Computed values

compound & symmetry & case & functional & maximum distance from Al to its first-shell neighbors [angstrom] & out-of-plane strain ε_⊥ for the (010) orientation [%] \\
\hline
Ag5Al4 & No. 71 & biaxially strained by +1.2% in the (010) plane & r2SCAN & 2.967 & -1.729 \\